Calculated properties

| formula | space group | functional | result |
|---|---|---|---|
| cubic CoGa4 | Im-3m | r2SCAN | largest local moment 0.93 μ_B; saturation magnetization 0.15 T; absolute DOS spin polarization at E_F 13 %; energy of the lowest non-ferromagnetic order relative to the ferromagnetic state 72 meV per magnetic atom |
| tetragonal SrMnSbF | P4/nmm | r2SCAN | largest local moment 4.12 μ_B; saturation magnetization 0.00 T; energy of the lowest non-ferromagnetic order relative to the ferromagnetic state -347 meV per magnetic atom |